Simulation summary

Crystal, Space group, Method, N(EF) [per eV per atom]
Sr₂PtAgAl₄, Amm2, r2SCAN, 0.43